Computed values

| crystal | system | method | remark | mean number of hydrogen bonds donated to the outer waters | mean number of hydrogen bonds accepted from the outer waters |
|---|---|---|---|---|---|
| water-solvated anion CH3S⁻ | singlet; ligand, in any protonation state: methanethiolate | B3LYP-D4/C-PCM with 12 explicit outer waters | a structure keeps a stray imaginary mode | 0.0 | 4.7 |
| solute C4H4O4 in liquid H2O | singlet, protonated at carboxyl O ×2; ligand, in any protonation state: maleate | B3LYP-D4/C-PCM with 12 explicit outer waters | - | 2 | 3.3 |
| water-solvated anion HCO3⁻ | singlet, protonated at O; ligand, in any protonation state: carbonate | B3LYP-D4/C-PCM with 12 explicit outer waters | - | 1 | 5.3 |
| solute C5H5N in liquid H2O | singlet; ligand, in any protonation state: pyridine | B3LYP-D4/C-PCM with 12 explicit outer waters | - | 0.0 | 1.3 |
| aqueous C4H6O5 | singlet, protonated at alcohol O and carboxyl O ×2; ligand, in any protonation state: L-malate | B3LYP-D4/C-PCM with 12 explicit outer waters | - | 2.7 | 4.7 |
| aqueous C6H6N3⁺ | singlet, protonated at ring N ×2; ligand, in any protonation state: benzotriazole | B3LYP-D4/C-PCM with 12 explicit outer waters | - | 2 | 1 |
| aqueous C2H6NO⁻ | singlet; ligand, in any protonation state: ethanolamine | B3LYP-D4/C-PCM with 12 explicit outer waters | - | 0.0 | 4.3 |
| aqueous C8H6O4 | singlet, protonated at carboxyl O ×2; ligand, in any protonation state: phthalate | B3LYP-D4/C-PCM with 12 explicit outer waters | - | 2 | 3 |